- HfSe6Sn2 [P-31m], two-dimensional structure, 2-layer slab: DFT-PBEsol ionization energy 6.09 eV
- CoMoRu2 [P-6m2], (11-20)-oriented surface, 8.1-Å-thick slab: DFT-r2SCAN density of states within about 0.2 eV of the Fermi energy 0.851 states/eV per atom, near-E_F spin polarization -21.00 %, largest local spin magnetic moment μ_spin 2.136 Bohr magnetons
- AuCa2Pt [P21/m]: DFT-PBEsol atomic volume 23.2 Å^3/atom
- In3Ir5 [Cmmm], neutral V_{Ir} (site 2 of 3), In-rich limit, 32-atom supercell: DFT-PBEsol formation energy 0.62 eV
- Na2PtTe2 [Cmc21], (0 1 0)-oriented surface, 11.4-Å-thick slab: HSE12s ionization energy 4.91 eV
- AlCdInO4 [Imma]: DFT-HSE06 bulk modulus B 164 GPa
- S3Sn2Te [Pmc21], two-dimensional structure, 2-layer slab: TM (remark: doubtful) E_vac − E_F 5.68 eV
- InMg2NbRh4 [P4/mmm], Ga_{In}, on 1 of 4 sublattice sites: DFT-PBEsol energy of substitution -0.43 eV
- TiTa2W2Mo4 [C2/m]: DFT-PBEsol bulk modulus B 251 GPa
- Cd3Hg3SeTe5 [P3m1], neutral Se_{i}, 36-atom supercell, referenced to the pure elements: DFT-r2SCAN formation energy 0.59 eV
- HfIr6Si4 [P-6m2], neutral Hf_{Ir} (11-fold site), 33-atom supercell, referenced to the pure elements: DFT (LDA) (remark: doubtful: it includes the strain energy of another functional's geometry) formation energy -0.12 eV
- BaCaZnIn [F-43m], (110) surface, 8.3 Å film: DFT-HSE06 (remark: doubtful: it includes the strain energy of another functional's geometry) surface energy per unit area 0.53 J/m2